{"compound": "Co5MnTi2B2", "space_group": "P4/mbm", "method": "GGA-PBE", "density [g/cm³]": 7.30, "energy above the convex hull of competing phases [meV/atom]": -17, "cohesive energy [eV per atom]": 5.69, "density of states at the Fermi level [per eV per atom]": 0.44}
{"compound": "ordered CeSb0.5As0.5", "space_group": "R-3m", "method": "r2SCAN+rVV10", "formation enthalpy [eV per atom]": -1.5}
{"compound": "LiCaCoF6", "space_group": "P-31c", "system": "no spin", "method": "r²SCAN", "cell volume per atom [Å³ per atom]": 11}
{"compound": "VZn2N3", "space_group": "Cmc21", "method": "r2SCAN+rVV10", "density [g/cm³]": 5.45, "energy above the convex hull of competing phases [meV/atom]": -113, "cohesive energy [eV per atom]": 4.42}
{"compound": "RbLiHgCl4", "space_group": "I-4", "method": "HSEsol", "magnetization M [μB/atom]": 0.0}
{"compound": "Sb2O3", "space_group": "P21", "method": "r2SCAN+rVV10", "magnetization M [μB/atom]": 0.0}
{"compound": "BaCu3Au2", "space_group": "P6/mmm", "method": "r²SCAN", "bulk elastic modulus [GPa]": 88}
{"compound": "Co2O5P", "space_group": "P-1", "method": "r2SCAN+U", "formation enthalpy [eV per atom]": -1.8}
{"compound": "CuSi2P3", "space_group": "P31", "method": "r²SCAN", "formation enthalpy [eV per atom]": -0.3}
{"compound": "Sn5Sb2Te8", "space_group": "P-3m1", "method": "r2SCAN+rVV10", "formation enthalpy [eV per atom]": -0.2}
{"compound": "BiEu2O2", "space_group": "I4/mmm", "method": "r²SCAN", "formation enthalpy [eV per atom]": -2.4}
{"compound": "CoU", "space_group": "Pmma", "method": "r²SCAN", "magnetization M [μB/atom]": 0.0}
{"compound": "FeKRb2F5", "space_group": "Fmmm", "method": "r2SCAN+U", "cell volume per atom [Å³ per atom]": 18}
{"compound": "Mn7O6Br2", "space_group": "P-4m2", "method": "r2SCAN+U", "formation enthalpy [eV per atom]": -1.8}
{"compound": "AgSnSe2 (silver tin diselenide)", "space_group": "I41/amd", "method": "HSEsol", "cell volume per atom [Å³ per atom]": 22}
{"compound": "GaInZnS4", "space_group": "P3m1", "method": "HSEsol", "computed E_g^dir [eV]": 0.75, "density [g/cm³]": 4.27, "energy above the convex hull of competing phases [meV/atom]": 85}